[PBE0-D4//rev-vdW-DF2] solid Ti2(C8H14NO2)2(OiPr)6 (C8H14NO2 has SMILES COCCN=C(C)C=C(C)[O-]), molecular crystal, space group P-1, 1 formula unit per primitive cell, hypothetical packing copied from the Zr analogue (remark: the same calculation in rev-vdW-DF2 missed its lab check on differences between like compounds; melting and decomposition are ignored; this method overstates metal-organics' vapor pressures, on average over tenfold; a very soft mode may overstate the entropy and pressure): log10 of the vapor pressure in Pa at 0 °C = 4.1, log10 of the vapor pressure in Pa at 25 °C = 5.6, log10 of the vapor pressure in Pa at 50 °C = 7.0, log10 of the vapor pressure in Pa at 100 °C = 9.1, sublimation temperature T_sub at a vapour pressure of 1 mmHg = 248 K
[r²SCAN+rVV10] a parallel bilayer of GaSe-type AlSe on SnS2 with its upper layer shifted 7/12 of the cell's long diagonal from AbC CaaC stacking, sites lettered from the bottom, anions in capitals, strained to a common lattice, AbC AbbA is at 1/3 (remark: not checked against measurements): energy relative to AbC AbbA stacking = 7.00 meV per unit cell, vertical separation between the closest atomic planes of neighboring layers = 3.282 Å, electrostatic potential jump from the vacuum below to the vacuum above = 78.4 mV
[PBE0-D3(BJ) on r²SCAN+rVV10 geometries] glassy phosphosilicate network of composition Si32P4O74 with 0.125 P atoms per Si, reaction Si-O + H2S → Si-SH + H-O of one molecule with one Si-O bond, one representative site, d(Si–O) = 1.61 Å, ∠Si–O–Si = 158°, attacked Si bound to 4 O, leaving O to 2 Si (remark: barely checked against measurements; the glass is a bond-switching model; probably about 0.2 eV too low, to judge by coupled cluster on molecules): ΔE‡ (relative to the separated gas molecule and glass) = 2.33 eV, energy barrier relative to the most stable pre-reaction complex at the bond = 2.57 eV
[B3LYP-D4/C-PCM with no outer waters] aqueous [Pd(C3H2O4)2]²⁻, square planar, singlet, ligand bound by 4 carboxyl O; ligand, in any protonation state: malonate: highest harmonic vibrational frequency = 3165 1/cm
[RPBE//rev-vdW-DF2] surface reaction SiCl2I2(a) → SiClI2(a) + Cl(a) on the Si termination of HfSi(210) (unit cell axes b < c < a) (remark: not checked against measurements; a pose with a barely broken bond is lower): reaction energy at infinite separation of the adsorbed species = -1.25 eV
[DD-RSH-CAM] α-BeO, tungsten dopant on a beryllium site: emission FWHM at 300 K for hole capture in charge state +1 = 0.85 eV
[r²SCAN molecular dynamics] GaN in P6_3mc, knocked-on nitrogen atom, WZ, PKA coordinated by 4 Ga, 192 atoms, 0 K, recoil ≈3° off a bond axis and away from that neighbor, 68° to a PKA→bonded neighbor vector, 107° to c, impact parameter b = 1.4 Å for N 4.3 Å downrange, single run, E_PKA = 17.2 eV: number of Ga lattice sites left unoccupied = 0.00, number of N lattice sites left unoccupied = 1, residual misplaced atom count (interstitial, shifted or anti-site) = 2, number of replacement atoms (excluding antisites) = 0.00, final PKA displacement = 4.4 Å
[RPBE//r²SCAN+rVV10] F-terminated Si(100)-(2×1), one F per dimer atom, etch step (*Si)SiF3 + Cl(g) → *Si• + SiClF3(g) (Cl• breaking the last Si-Si back bond; once the site has reacted with 2 F2), 1.18 nm^2 surface supercell (remark: not checked against measurements; without the halogen atom's spin-orbit coupling): pre-reaction adsorption energy, negative for a bound state = -0.01 eV, energy of the separated products relative to the separated reactants = -3.16 eV
[r²SCAN+rVV10] single Ca atom on freestanding 1H-WSe2 monolayer with two adjacent Se column vacancies (four Se atoms missing), adatom at its binding site (remark: this method missed its lab check): distance from the sheet's mid-plane = 2.52 Å
[r²SCAN+rVV10 on rescaled r²SCAN geometries] W2C in P-31m, bound F–vacancy pair, with the vacancy on the C site,, most favorable of the nonequivalent C sites, F surrounded by 6 W and 1 C, counting the cost of creating the vacancy, chemical potentials of F from gaseous F2 and of C from its elemental phase (remark: not checked against measurements): energy of solution ΔE_sol (ZPE not included) = -0.14 eV, energy of dissolution (r2SCAN ZPVE included) = -0.12 eV
[PBEsol ΔSCF on HSE06 geometries] Si3N4/Si(111) stack, N atom (bonded to 3 Si at 1.74 to 1.82 Å; 3.4 Å from the defect's centre; 0.7 Å into the amorphous Si3N4 from the interface) at an N vacancy (charge -1; 1.2 Å into the amorphous Si3N4 from the interface) in a stack (remark: atoms' shifts narrowly missed their lab check; one small model of the interface): EB(N 1s, with defect) − EB(N 1s, same atom without defect) = -0.72 eV, initial-state N 1s binding energy shift relative to the same atom in the defect-free structure = -0.60 eV, final-state (screening) contribution to the N 1s binding energy shift relative to the same atom in the defect-free structure = -0.12 eV
[RPBE//rev-vdW-DF2] the reaction Al(CH3CH(CH2)CH3)3Cl* + Cu* → Al(CH3CH(CH2)CH3)2Cl* + Cu(CH3CH(CH2)CH3)* on Al/Cu-terminated η2-CuAl(001) (axes b < c < a) (remark: only an estimate, as no saddle converged): Ea relative to separately adsorbed reactants = 0.41 eV